First-principles data

Li2YSbSe4 [P2/m]; r2SCAN+D3(BJ)-ATM (remark: doubtful: it includes the strain energy of another functional's geometry); formation energy: -1.35 eV per atom
HfPtNiZn [F-43m]; PET-OMat-S (machine-learned potential); formation energy: -0.66 eV per atom